First-principles data

Within r2SCAN meta-GGA, the Ru-Cu-Rh-Pt compound Ru$_{10}$CuRh$_{5}$Pt$_{4}$ (P3m1) (far pair) is found to have a DOS within ~0.4 eV of E$_{F}$ of 1.096 states/eV per atom. Within HSE06 hybrid DFT, a neutral Se vacancy defect (VSe) (next to 1 Al and 1 Ga) in In$_{4}$Ga$_{3}$AlSe$_{8}$ (indium gallium aluminum selenide) (P$\bar{4}$2m) (32-atom cell) is found to have a DOS within ~0.4 eV of E$_{F}$ of 0.111 states/eV per atom. Within HSEsol, a (11$\bar{2}$0) slab of KCrOsO$_{6}$ (potassium chromium osmium oxide) (P312) (5.1 Å film) (remark: not the ground state) is found to have a largest local spin magnetic moment μ$_{spin}$ of 0.936 Bohr magnetons. Within DFT (PBEsol), a (110) slab of Mn-Fe-Co-Pt compound MnFe$_{2}$CoPt$_{2}$ (P4mm) (5.6 Å film) is found to have a DOS within ~0.2 eV of E$_{F}$ of 1.270 states/eV per atom and a spin polarization ratio near the Fermi energy of -26.10 %. Within r2SCAN meta-GGA, a neutral Sb vacancy defect (VSb) (4-fold site) in Sr$_{2}$Ir$_{4}$SnSb$_{3}$ (strontium iridium tin antimonide) (P$\bar{4}$m2) (30-atom cell) is found to have an avg. 1NN radial relaxation around the defect (+ outward, − inward) of 0.089 Å and a greatest distance moved by any host atom of 0.184 Å. Within EV93, SnGe (P-4m2) is found to have a DOS within ~0.4 eV of E$_{F}$ of 0.088 states/eV per atom. A S dopant on a F site (S$_\text{F}$) (site 4 of 5) in NaZr$_{2}$VF$_{11}$ (sodium zirconium vanadium fluoride) (C2/m) (1 in 22) was studied in DFT-LDA, where its calculated widest DOS gap near the Fermi level E$_{F}$ equals 1.389 eV and its calculated highest occupied to lowest unoccupied eigenvalue gap equals 0.000 eV. Within MACE-MPA-0 (machine-learned potential), the Sc-Pt-In compound Sc$_{4}$PtIn$_{3}$ (P4/mmm) is found to have a second-order elastic constant C$_{44}$ of 50.77 GPa, a Poisson's ratio (Voigt–Reuss–Hill average) of 0.300, a longitudinal sound velocity v$_{l}$ (polycrystalline) of 3.961 km/s, a transverse elastic wave velocity in the polycrystal of 2.119 km/s and a θ$_{D}$ from the mean sound velocity of 253.0 K.